{"formula": "δ-TaN", "sg": "Fm3̄m, No. 225", "xc": "WC", "density of states within about 0.4 eV of the Fermi level [states/eV per atom]": 0.399}